Simulation summary

Q: What does r²SCAN give for TiSnBi in Fddd?
A: The ε<sub>2</sub>^inter(3 eV) is 22 and the ε<sub>2</sub>^inter(5 eV) is 9.9.

Q: What does r²SCAN give for Zr<sub>3</sub>Ru<sub>2</sub>Ir in P4/mmm?
A: The reflectance at 450 nm is 46 %, the reflectance at 550 nm is 46 %, the reflectance at 633 nm is 50 % and the reflectance at 650 nm is 52 %.

Q: What does r²SCAN give for NiCuZn<sub>6</sub> in I4/mmm?
A: The average QTAIM atomic volume of Ni is 12.7 Å³, the average QTAIM atomic volume of Cu is 12.4 Å³ and the average QTAIM atomic volume of Zn is 13.1 Å³.

Task: estimate the r²SCAN result for BaAgZnGa<sub>2</sub> in I-4m2.
Answer: reflectance at 450 nm 58 %, reflectance at 550 nm 58 %, reflectance at 633 nm 57 % and reflectance at 650 nm 57 %

Task: estimate the r²SCAN result for VMoB<sub>2</sub> in Amm2.
Answer: average Bader charge of V 1.16 e, average Bader charge of Mo 0.62 e and average Bader charge of B -0.89 e

Task: estimate the HSE result for rubidium orthosilicate in C2/c.
Answer: calculated band-gap energy 4.15 eV

Q: What does r²SCAN+rVV10 give for BaAl<sub>2</sub>Se<sub>4</sub> in I422?
A: The average QTAIM atomic volume of Ba is 28.1 Å³, the average QTAIM atomic volume of Al is 6.0 Å³ and the average QTAIM atomic volume of Se is 39.0 Å³.

Task: estimate the r²SCAN result for MgRhZn<sub>2</sub> in I4/mmm.
Answer: formation energy -0.40 eV atom⁻¹

Task: estimate the r²SCAN result for Sr<sub>2</sub>Pd<sub>6</sub>BAs in R-3m.
Answer: ε<sub>1</sub> at 633 nm 0.51 and dielectric loss factor ε″ at 633 nm wavelength 17

Task: estimate the r²SCAN result for Pt<sub>2</sub>MnAl in P4/mmm.
Answer: 5d-projected electron count per Pt site in the occupied bands 9.1, band center ε_5d − E<sub>F</sub> of occupied Pt states -4.38 eV, 3d-projected electron count per Mn site in the occupied bands 5.5, band center ε_3d − E<sub>F</sub> of occupied Mn states -3.63 eV, 3p-projected electron count per Al site in the occupied bands 2.3 and band center ε_3p − E<sub>F</sub> of occupied Al states -5.36 eV

Task: estimate the r²SCAN result for A-site-ordered spinel CuInCr<sub>4</sub>Se<sub>8</sub>.
Answer: incompressibility 76 GPa

Q: What does r²SCAN give for Mg3IrAg2 in Cmmm?
A: The average QTAIM atomic volume of Mg is 5.7 Å³, the average QTAIM atomic volume of Ir is 31.0 Å³ and the average QTAIM atomic volume of Ag is 26.3 Å³.